First-principles data

PtPd in Pmmn
functional: HSEsol
average DOS within approximately ±0.2 eV of the Fermi level: 1.132 states/eV per atom
average Fermi velocity: 4.661 10⁵ m/s